formula & space group & system & method & result \\
\hline
cubic Fe6InN2Zn & Fm-3m, no. 225 & neutral C(i) center, 40-atom host supercell & HSE06 & density of states within about 0.4 eV of the Fermi level 0.288 states/eV per atom; spin polarisation near the Fermi level -53.53 %; net spin moment of the cell 55.07 μB; largest spin moment on one atom 2.462 μB \\
orthorhombic MoNbSSe3 & Pmm2, no. 25 & neutral Mo(Nb) center (next to 6 Se), 24-atom host supercell & rVV10 & density of states within about 0.4 eV of the Fermi level 0.498 states/eV per atom \\
Ru2CuZn9 & P4/mmm & neutral Ru vacancy, 48-atom cell & r²SCAN & density of states within about 0.4 eV of the Fermi level 0.382 states/eV per atom \\
MgPtSn & F-43m & - & optB86b-vdW & density of states within about 0.4 eV of the Fermi level 0.426 states/eV per atom \\
tetragonal Ag2Au2BiSn & I4mm, no. 107 & neutral Au(Bi) center, 30-atom host supercell & LDA & density of states within about 0.4 eV of the Fermi level 0.359 states/eV per atom \\
tetragonal Cu4Sn2Sr & I4/mcm, no. 140 & Ba(Sr) center, on 1 of 4 sublattice sites & r²SCAN & density of states within about 0.4 eV of the Fermi level 0.289 states/eV per atom \\
monoclinic Nb2PdS2Se4 & C2/m, no. 12 & neutral S(Se) center (next to 2 Nb and 1 Pd), 27-atom host supercell & rVV10 & density of states within about 0.4 eV of the Fermi level 0.223 states/eV per atom \\
hexagonal CuGeSr & P63/mmc, no. 194 & neutral Vac(Ge) center, 24-atom host supercell & r²SCAN & density of states within about 0.4 eV of the Fermi level 0.512 states/eV per atom \\